Simulation summary

DFT-r2SCAN gives Cu6ZnSn (Cmcm) a density of 8.81 g/cm³, an energy above competing phases of 16 meV/atom, a cohesive energy of 3.53 eV/atom and a states at Fermi level of 0.28 per eV per atom. DFT-r2SCAN predicts that RbLiCl2 (Cmcm) has an energy of formation of -2.16 eV per atom. DFT-r2SCAN gives NaHgP(11-23) (P63/mmc) a surface energy of 0.42 J/m². r2SCAN+rVV10 predicts that Mo2MnB2(211) (P4/mbm) has a work function of 4.48 eV. DFT-r2SCAN gives NiPtCu (I4mm) a bulk modulus of 204 GPa. DFT-r2SCAN predicts that V5Fe10Ga4Ge (I4/m) has a density of 8.00 g/cm³, an energy above competing phases of 38 meV/atom, a cohesive energy of 4.43 eV/atom and a states at Fermi level of 0.38 per eV per atom. r2SCAN+rVV10 gives BiOSe2 (P-1) (nonmagnetic calculation) a density of 6.95 g/cm³ and a cohesive energy of 3.35 eV/atom. DFT-r2SCAN gives Mn2RhGe (I-4m2) a net moment of 0.00 μB per atom. r2SCAN+rVV10 gives BaBiSnF7 (P212121) an energy of formation of -3.09 eV per atom. DFT-r2SCAN gives Cs4(CN)Br3(11-20) (R3m) a surface energy of 0.20 J/m². r2SCAN+U+rVV10 predicts that Mn2CrSbS6 (C2/m) has a density of 3.90 g/cm³, an energy above competing phases of 100 meV/atom and a states at Fermi level of 0.30 per eV per atom. DFT-r2SCAN predicts that Fe6WO12 (R-3) has a density of 6.09 g/cm³, an energy above competing phases of 77 meV/atom and a cohesive energy of 5.43 eV/atom. DFT-r2SCAN gives Ti5Mn4 (I4/mmm) a density of 5.75 g/cm³, an energy above competing phases of 71 meV/atom, a cohesive energy of 4.08 eV/atom and a states at Fermi level of 1.00 per eV per atom. r2SCAN+rVV10 predicts that Ta2V (Cmmm) has a volume of 16.6 Å³ per atom. DFT-r2SCAN predicts that Zr2(BO4)(PO4) (I-4) has a density of 5.29 g/cm³, an energy above competing phases of 168 meV/atom and a cohesive energy of 6.62 eV/atom. DFT-r2SCAN gives perovskite BiCu3Fe4O12(110) a surface energy of 0.96 J/m². DFT-r2SCAN gives Gd2TaO5 (P63/mmc) an energy of formation of -3.22 eV per atom. DFT-r2SCAN gives La3Au5Si2 (Cmcm) a net moment of 0.00 μB per atom. DFT-r2SCAN predicts that YPtSn (Pnma) has a shear modulus of 46 GPa and a Young's modulus of 123 GPa. r2SCAN+U predicts that MnFe2F8 (Cmmm) has an energy of formation of -2.70 eV per atom. DFT-r2SCAN gives V2GaSn (P4/mmm) a volume of 16.7 Å³ per atom. r2SCAN+U predicts that MnAlB3O7 (C2/m) has a shear modulus of 100 GPa and a Young's modulus of 258 GPa. DFT-r2SCAN gives PdGa2O3 (P2/m) a density of 7.14 g/cm³, an energy above competing phases of 75 meV/atom, a cohesive energy of 4.71 eV/atom and a states at Fermi level of 0.20 per eV per atom. DFT-r2SCAN gives SrRhAl (P4/nmm) a density of 4.37 g/cm³, an energy above competing phases of 13 meV/atom, a cohesive energy of 4.37 eV/atom and a states at Fermi level of 0.36 per eV per atom. PBEsol+DMFT at 600 K with a fixed double counting predicts that Fe3Au (Pm-3m) has a magnetic ions' share of the states at the poorer edge of the gap by DMFT, taken as 0 if there is no gap or a wide band sets it of 0.00 % and a mean lasting moment of the Fe atoms by DMFT of 2.29 μB. DFT-r2SCAN gives antifluorite Mg2Ge (Fm-3m) a net moment of 0.00 μB per atom. DFT-PBEsol predicts that V9InSn2(20-21) (P-3c1) has a surface energy of 2.24 J/m². DFT-r2SCAN predicts that FeIr3Al2 (P-3m1) has a largest atomic moment of 3.37 μB, a magnetisation of 0.64 T, a size of the spin polarisation at Fermi level of 34 % and a lead of parallel spins over the best other order of 35.5 meV per magnetic atom. r2SCAN+rVV10 predicts that rocksalt scandium phosphide (Fm-3m) has a density of 3.38 g/cm³, a cohesive energy of 5.59 eV/atom and a states at Fermi level of 0.105 per eV per atom. Experiment gives it a density of 3.365 g/cm³ (NaCl type, powder, x-ray density) and a cohesive energy of 1062 kJ/mol, or 5.503 eV per atom (heats of formation). DFT-r2SCAN predicts that Sr2SbF (C2/m) has a net moment of 0.00 μB per atom. DFT-r2SCAN predicts that MgNiAl2O6 (R-3) has a net moment of 0.00 μB per atom. DFT-PBEsol gives LaScCo2C2(100) (P-4m2) (nonmagnetic calculation) a work function of 2.24 eV.